Computed values

## Nb5AuBeGe (space group Fmmm)
DFT-r2SCAN results
average volume per atom: 16 A^3/atom

## Ni2SiO4 olivine
r²SCAN+U results
shear modulus G: 81 GPa
Young's modulus: 207 GPa
measured: shear modulus = 80.7 GPa (olivine, single crystal, 298 K, Hill average of single-crystal constants, Brillouin scattering)